Calculated properties

## 4H-SiC (P63mc), B on C's site next to interstitial O, 4H polytype, charge +1, Cs symmetry, atom: the defect's B, with 1 O and 2 Si as neighbours
DFT-r2SCAN results
single-atom spring constant k_max along the stiffest direction with all other atoms clamped: 40.2 eV/Å²
on-site IFC (intermediate axis, other atoms fixed): 33.6 eV/Å²
on-site IFC (softest axis, other atoms fixed): 8.38 eV/Å²